Calculated properties

crystal & symmetry & theory & dimensionless Fröhlich parameter α (holes) & large hole polaron binding energy [meV] & zero-frequency permittivity ε(0) used in polaron modelling & mean LO-phonon energy E$_{LO}$ [meV] \\
\hline
BaS2 & C2/c & r²SCAN+rVV10 & 3.85 & 97.8 & 9.2 & 24 \\